amorphous Ga-Zn oxide (Ga:Zn = 1:5), Zn atom (with a share of the trapped electrons; neighbours O at 1.94, 2.05 and 2.06 Å; nearest metal Zn at 2.52 Å; 2.62 Å from the defect) at interstitial H (charge -1; as a hydroxyl; nearest metals Ga at 2.2 Å, Ga at 2.5 Å, Zn at 2.6 Å, Zn at 2.6 Å and Zn at 2.9 Å)
functional: LAK on r2SCAN geometries
remark: such values missed their lab check; a learned potential made the glass; it may ionize in a larger cell; metals trap two of the electrons, and in HSE06 such forms are almost never as stable as charge +1
quadrupole coupling C_Q of ⁶⁷Zn: -13.3 MHz
field-gradient asymmetry η: 0.54

amorphous multicomponent oxide with In, Ga and Zn cations in a mole ratio of 2:1:3, Zn atom (bonded to 4 O; 2.55 Å from the defect) (the higher in coupling of 2 such) at interstitial H (charge -1; as a hydroxyl; nearest metals Zn at 2.6 Å, Zn at 2.6 Å, In at 2.6 Å, In at 2.8 Å and In at 2.8 Å)
functional: HSE06 on r2SCAN geometries
remark: such values missed their lab check; a learned potential made the glass; it may ionize in a larger cell; metals trap two of the electrons, and in HSE06 such forms are almost never as stable as charge +1; includes a lasting rearrangement of the glass
quadrupole coupling C_Q of ⁶⁷Zn: 22.0 MHz

amorphous In-Ga-Zn oxide (In:Ga:Zn = 1:3:6), Zn atom (bonded to 4 O; 3.41 Å from the defect) at an O vacancy with one H 2.4 Å away (charge -1; as H on metal; the missing O was bonded to 2 In, 1 Ga and 1 Zn; the metals nearest to the vacant site are In at 1.7 Å, Ga at 1.9 Å, Zn at 2.3 Å, In at 2.6 Å and Zn at 3.4 Å)
functional: LAK on r2SCAN geometries
remark: such values missed their lab check; a learned potential made the glass; it may ionize in a larger cell; metals trap two of the electrons, and in HSE06 such forms are almost never as stable as charge +1
quadrupole coupling C_Q of ⁶⁷Zn: 11.7 MHz

amorphous gallium-zinc oxide (1:2 Ga:Zn), Zn atom (bonded to 4 O at 1.90 to 2.20 Å), defect-free, quenched sample 3
functional: r2SCAN
remark: such values missed their lab check; a learned potential made the glass
quadrupole coupling C_Q of ⁶⁷Zn: 21.2 MHz
field-gradient asymmetry η: 0.66

amorphous indium-zinc oxide (1:5 In:Zn), Zn atom (bonded to 4 O; to 5 O without the defect; 2.37 Å from the defect) at an O vacancy (charge +2; the missing O was bonded to 1 In and 3 Zn; nearest metals Zn at 2.4 Å, Zn at 2.5 Å, Zn at 2.7 Å, Zn at 3.1 Å and In at 3.1 Å)
functional: LAK on r2SCAN geometries
remark: such values missed their lab check; a learned potential made the glass; includes a lasting rearrangement of the glass
quadrupole coupling C_Q of ⁶⁷Zn: 20.6 MHz